{"compound": "MnTi3Sb2(PO4)6", "space_group": "P1", "method": "r2SCAN+U", "absolute local spin moment on Mn including SOC [μB]": 4.12, "net spin magnetic moment including spin–orbit interaction [μB per formula unit]": 3.00}
{"compound": "TlLa2FeO6", "space_group": "P21/c", "method": "r2SCAN+U", "absolute local spin moment on Fe including SOC [μB]": 3.97}
{"compound": "Fe2Ni2PdPt2", "space_group": "C2/m, no. 12", "method": "r²SCAN", "absolute local spin moment on Fe including SOC [μB]": 3.23, "absolute local spin moment on Ni including SOC [μB]": 0.82, "absolute local spin moment on Pd including SOC [μB]": 0.27, "absolute local spin moment on Pt including SOC [μB]": 0.38, "net spin magnetic moment including spin–orbit interaction [μB per formula unit]": 8.73}
{"compound": "Cr3W(PO4)6", "space_group": "P1, no. 1", "method": "r2SCAN+U", "absolute local spin moment on Cr including SOC [μB]": 1.77, "net spin magnetic moment including spin–orbit interaction [μB per formula unit]": 6.00}
{"compound": "GdUH2I4", "space_group": "P-6m2, no. 187", "method": "r2SCAN+rVV10", "absolute local spin moment on Gd including SOC [μB]": 6.87, "absolute local spin moment on U including SOC [μB]": 2.23, "net spin magnetic moment including spin–orbit interaction [μB per formula unit]": 2.89}
{"compound": "Sc3HfCo4", "space_group": "Pmmm", "method": "r²SCAN", "absolute local spin moment on Sc including SOC [μB]": 0.35, "absolute local spin moment on Hf including SOC [μB]": 0.29, "absolute local spin moment on Co including SOC [μB]": 1.17, "net spin magnetic moment including spin–orbit interaction [μB per formula unit]": 1.55}
{"compound": "Rb2SrMnI6", "space_group": "R-3, no. 148", "method": "r2SCAN+U+rVV10", "absolute local spin moment on Mn including SOC [μB]": 4.63}
{"compound": "Y2NpPuO8", "space_group": "Pmmm, no. 47", "method": "r²SCAN", "absolute local spin moment on Np including SOC [μB]": 1.24, "absolute local spin moment on Pu including SOC [μB]": 3.33, "net spin magnetic moment including spin–orbit interaction [μB per formula unit]": 4.78}
{"compound": "RbLiNpCl5", "space_group": "C2/c, no. 15", "method": "r2SCAN+rVV10", "absolute local spin moment on Np including SOC [μB]": 3.55}
{"compound": "Sr2CrPt3As4", "space_group": "P-4m2, no. 115", "method": "r²SCAN", "absolute local spin moment on Cr including SOC [μB]": 3.42}
{"compound": "Pb2MnI6", "space_group": "P-31m, no. 162", "method": "r2SCAN+U+rVV10", "absolute local spin moment on Mn including SOC [μB]": 4.65}
{"compound": "TlCuFeSe2", "space_group": "I-4m2, no. 119", "method": "r²SCAN", "absolute local spin moment on Fe including SOC [μB]": 3.16}